Simulation summary

Formula & Case & Functional & Remark & Result \\
\hline
acidic hydrolytic cleavage of the Hf-O bond joining HfF$_3$ and OSi(OH)$_3$ by H$_3$O⁺ in aqueous solution, as a cluster model of hafnium silicate & 3 extra explicit H2O, [etchant] = 1 M, hydrolysis pathway & ωB97M-V/C-PCM//B3LYP-D4 & this method missed its lab check; includes the metal's uptake of water; the metal may hold too few waters; forms with a further bridge, which can be much lower, were left out & Gibbs energy of the transition state relative to the separated reactants (Hf-O breaks, 25 °C) -85.8 kJ/mol \\
aqueous cleavage of the Al-O bond of [Al(OH)3-OSi(OH)3]⁻ (a cluster model of a silicate of Al) by water & hydrolytic cleavage in neat water with 3 additional explicit waters & ωB97M-V/SMD//B3LYP-D4 & this method missed its lab check; includes the metal's uptake of water; the metal may hold too few waters; forms with a further bridge, which can be much lower, were left out & Gibbs energy of the transition state relative to the separated reactants (Al-O breaks, 25 °C) 55.0 kJ/mol \\
the aqueous oxidation of the Ge-H bond of Ge(GeH3)(SiH3)2-H (a cluster model of SiGe) by HO2⁻ & 3 further explicit waters, etchant at 1 mol/L, one-step oxidation & ωB97M-V/SMD//B3LYP-D4 & this method missed its lab check; probably too high, as this functional overestimates saddles with a long O-O bond & Gibbs energy of the transition state relative to the separated reactants (Ge-O forms, H-O forms, Ge-H breaks and O-O breaks, 25 °C) 130.2 kJ/mol \\
acid hydrolysis of the Al–O bond in the Al$_2$O$_3$ cluster model AlF$_2$(H$_2$O)-OAl(OH)$_2$(H$_2$O) by aqueous H$_3$O⁺ & 3 extra explicit H2O, [etchant] = 1 M, hydrolysis pathway & PBE0-D3(BJ)/SMD//B3LYP-D4 & this method missed its lab check; includes the metal's uptake of water; the metal may hold too few waters; forms with a further bridge, which can be much lower, were left out & Gibbs energy of the transition state relative to the separated reactants (Al-O breaks, 25 °C) 2.0 kJ/mol; Gibbs energy of the product complex relative to the separated reactants (25 °C) -17.9 kJ/mol \\
aqueous oxidation of the Si-H bond of Si-H on the dimer of a nine-atom cage cut from Si(100) and capped with H (a cluster model of silicon) by H2O2 with HCl & 3 extra waters included explicitly, relative to the preassociated etchant at 1 M, single-step oxidation path & ωB97M-V/C-PCM//B3LYP-D4 & this method missed its lab check; probably too high, as this functional overestimates saddles with a long O-O bond & Gibbs energy of the transition state relative to the separated reactants (Si-O forms, H-O forms, Si-H breaks, O-O breaks and H transfer, 25 °C) 133.6 kJ/mol \\
oxidation of the Si–H bond in the SiGeSn cluster model Si(SiH$_3$)(SnH$_3$)(OH)–H by H$_2$O$_2$ in aqueous solution & oxidation in a single elementary step, 1 molar etchant, 3 more waters included explicitly & PBE0-D3(BJ)/SMD//B3LYP-D4 & this method missed its lab check & Gibbs energy of the transition state relative to the separated reactants (Si-O forms, H-O forms, Si-H breaks and O-O breaks, 25 °C) 124.9 kJ/mol \\
the aqueous cleavage of the Ti-N bond of Ti(OH)3-NHTi(OH)3 (a cluster model of the oxidised surface of a nitride of Ti) by water (helped by NH3) & 3 further explicit waters, etchant at 1 mol/L, hydrolysis & ωB97M-V/C-PCM//B3LYP-D4 & this method missed its lab check; includes the metal's uptake of water; the metal may hold too few waters; forms with a further bridge, which can be much lower, were left out & Gibbs energy of the transition state relative to the separated reactants (Ti-N breaks, 25 °C) -34.8 kJ/mol \\
acid hydrolysis of the Ta–O bond in the Ta$_2$O$_5$ cluster model TaO(OH)$_2$-OTaO(OH)$_2$ by aqueous H$_3$O⁺ & 6 extra explicit H2O, [etchant] = 1 M, hydrolysis pathway & LC-ωPBE-D3(BJ)/SMD//B3LYP-D4 & this method missed its lab check; includes the metal's uptake of water; the metal may hold too few waters; forms with a further bridge, which can be much lower, were left out & Gibbs energy of the transition state relative to the separated reactants (Ta-O breaks, 25 °C) -56.6 kJ/mol; Gibbs energy of the product complex relative to the separated reactants (25 °C) -92.8 kJ/mol \\